Task: estimate the r²SCAN ΔSCF result for an O atom (of a hydroxyl; neighbours Ga at 1.90 Å (which has 4 O), Ga at 2.24 Å (5 O), Zn at 2.28 Å (4 O); H at 0.979 Å; 0.98 Å from the defect) at interstitial H (charge +1; as a hydroxyl; nearest metals Ga at 2.4 Å, Zn at 2.5 Å, Zn at 2.5 Å, Zn at 2.7 Å and Zn at 2.7 Å) in amorphous Ga-Zn mixed oxide with a molar Ga-to-Zn ratio of 1:2 (remark: a learned potential made the glass; includes a lasting rearrangement of the glass; without the cell's charged background, about 0.2 eV higher per unit of positive charge).
Answer: core-level O 1s binding-energy shift (relative to its element's mean in the defect-free film) 1.36 eV

Task: estimate the DFT-PBEsol result for the band of the O-H stretch of weakly hydrogen-bonded OH bonded to Si (the lower in wavenumber of 2 such; one mode per cell) at the reacting site before the step O-HfBr3* + H → O-HfBr2* + HBr (earlier: HfBr4 binds at O-H and loses Br as HBr) on α-cristobalite SiO2(101) with a single-silanol density of 4.9 nm⁻² (1.6 nm² supercell) (remark: such values missed their lab check in r2SCAN+rVV10).
Answer: harmonic wavenumber 3428 cm-1